Computed values

We ran r²SCAN+rVV10 on a Cl atom (bonded to 3 Mo of the surface) of reacted Si(nPr)Cl3 (split into C3H7Cl2Si (on O) and Cl (on Mo)) on half-monolayer (2×1) phase of O in triply coordinated sites on Mo(110) (surface coverage 0.89 nm⁻²) (remark: other products may be lower) and found that its shortest Cl–Mo bond length to the surface is 2.48 Å, its length of the longest bond from chlorine to surface molybdenum is 2.64 Å and its height above the topmost non-hydrogen atom of the adsorbate-free surface is 0.8 Å.